Simulation summary

Calculations on the first intermediate in the aqueous cleavage of the Si-F bond of Si(OH)3-F by acid hydrolysis with H3O⁺ (6 further explicit waters, etchant at 1 mol/L, associative path; at this point: adduct) with ωB97M-V/SMD//B3LYP-D4 yield a WBI of the Si–F bond to the leaving group of 0.52, a q_IAO(central Si) of 1.94 e and an IAO charge on the leaving F of -0.64 e.